First-principles data

[r²SCAN] Ni2ZnSi(1 1 0) surface (Fm-3m), spin polarisation off: surface energy per unit area = 1.38 J/m2
[r²SCAN] TiB31CN31 (R3m), (11-20) surface: surface energy per unit area = 2.46 J/m2
[r2SCAN+rVV10] Tl3ScIn2Se6 (P-3m1), (10-11) surface: surface energy per unit area = 0.48 J/m2
[r2SCAN+U+rVV10] MnSbS2Br(3 1 2) surface (C2/m): surface energy per unit area = 0.43 J/m2
[r²SCAN] WNiB(2 0 1) surface (C2/m), spin polarisation off: surface energy per unit area = 3.37 J/m2
[r²SCAN] Zr2Co5GeB2 (P4/mbm), (100) surface: surface energy per unit area = 2.43 J/m2
[r2SCAN+rVV10] K2Ba3F8(0001) surface (P-3m1): surface energy per unit area = 0.23 J/m2
[PBEsol] MgMo3N4(20-21) surface (P6_3mc): surface energy per unit area = 2.17 J/m2
[r²SCAN] Sc2RuTe2(1 0 1) surface (I-42d): surface energy per unit area = 0.82 J/m2
[r²SCAN] Ca2Bi2O7 (C2/c), (11-1) surface (remark: may be polar): surface energy per unit area = 1.00 J/m2
[r²SCAN] V3OsBe8(10-10) surface (P3m1): surface energy per unit area = 3.23 J/m2
[r²SCAN] Li2MgZnAs2(1 0 2) surface (I-42d): surface energy per unit area = 0.65 J/m2
[r²SCAN] Zr3FeAl5(10-12) surface (P-3m1): surface energy per unit area = 1.95 J/m2
[r²SCAN] Na2DyTcO6(1 0 0) surface (P2_1/c): surface energy per unit area = 0.88 J/m2
[r²SCAN] Mg7Pt23Au4 (Cmmm), (010) surface: surface energy per unit area = 1.07 J/m2
[r²SCAN] Nb6CuTe (Pm-3), (211) surface: surface energy per unit area = 1.83 J/m2
[r²SCAN] Fe2MnSi(1 0 0) surface (Fm-3m): surface energy per unit area = 2.23 J/m2
[r²SCAN] RuIr2Ga4Sn(1 0 2) surface (P-4n2): surface energy per unit area = 1.55 J/m2
[r²SCAN] barium monogermanide(1 0 0) surface (P2_12_12_1): surface energy per unit area = 0.50 J/m2
[r²SCAN] Hf3GeN2 (P63/mmc), (10-12) surface: surface energy per unit area = 1.78 J/m2
[r2SCAN+rVV10] indium selenochloride(1 0 0) surface (P2_1/c): surface energy per unit area = 0.11 J/m2
[r²SCAN] Al3VN4(10-10) surface (P6_3/mmc): surface energy per unit area = 2.15 J/m2
[r2SCAN+rVV10] Ba2PdTiO6(2 1 0) surface (Fm-3m) (remark: may be polar): surface energy per unit area = 1.65 J/m2
[r²SCAN] copper(II) metavanadate(0 0 1) surface (Pbam): surface energy per unit area = 0.49 J/m2